Simulation summary

crystal & space group & case & method & remark & result \\
\hline
AgCu3 & #129 & (1 0 0)-oriented surface, 4.1 Å slab & r2SCAN meta-GGA & - & mean distance to the nearest neighbour 2.507 Å; distance between the film's outermost nuclei 2.993 Å; shortest distance between two atoms 2.420 Å \\
VMo3Ru12 & #44 & - & r2SCAN meta-GGA & - & longitudinal speed of sound in a polycrystal 6.738 km/s; transverse speed of sound in a polycrystal 3.712 km/s; elastic Debye temperature 513.0 K \\
InGa4AlAs6 & #6 & neutral vacant In site, relative to the pure elements, supercell of 48 atoms & HSE06 hybrid DFT & doubtful: it includes the strain energy of another functional's geometry & formation energy 3.83 eV \\
Cs3H2F & #71 & (0 0 1)-oriented surface, 13.0 Å slab & HISS+SOC & - & calculated band gap 3.28 eV \\
PtBiAs & #198 & - & r2SCAN meta-GGA & - & density of states within about 0.4 eV of the Fermi level 0.222 states/eV per atom \\
LaAuN & #129 & - & GGA-PBEsol & - & formation energy -0.94 eV per atom \\
Pt5AgSi & #123 & neutral vacant Pt site (11-fold site), supercell of 28 atoms & HSE06 hybrid DFT & - & density of states within about 0.4 eV of the Fermi level 0.518 states/eV per atom \\
Fr2ThI6 & #164 & - & r2SCAN+D3(BJ)-ATM & - & volume 48.6 Å³ per atom \\
FeRhSe2 & #115 & two-dimensional (2D) nanosheet, 3L & r2SCAN+rVV10 & - & calculated band gap 0.00 eV \\
Co6BGe2 & #189 & Ga replacing Ge, 1-in-6 replacement & GGA-PBEsol & - & density of states within about 0.4 eV of the Fermi level 1.163 states/eV per atom; spin polarisation near the Fermi level -48.95 %; net spin moment of the cell 15.76 μB; largest spin moment on one atom 1.055 μB \\
Nb4B7C & P-6m2 & - & r2SCAN meta-GGA & - & volume 9.7 Å³ per atom \\
GdCuO2 & #194 & Ce replacing Gd, 1-in-8 replacement & r2SCAN meta-GGA & - & largest spin moment on one atom 6.741 μB \\